DFT results

formula & symmetry & case & theory & result \\
\hline
SmCo9Si2 & I41/amd & - & r²SCAN & enthalpy of formation -0.21 eV/atom \\
ordered In0.875Al0.125As & F-43m & chromium replacing aluminum & the study of a defect (r2SCAN+rVV10, against HSE06's band edges) & defect formation energy at mid-gap under the most favorable growth conditions 1.29 eV; defect formation energy at mid-gap on the lowest-energy site under the most favorable growth conditions 1.29 eV \\
Li5AlSi2O8 & Pc & - & r2SCAN+rVV10 & mass per unit volume 2.65 g cm⁻³; E_hull (compound itself excluded from the hull) 12 meV per atom; atomization energy per atom 5.58 eV/atom \\
potassium trifluoromethoxide & P21/c & - & r2SCAN+rVV10 & separation between the STH level and the top of the valence band 3.91 eV; self-trapping energy for holes 1.89 eV \\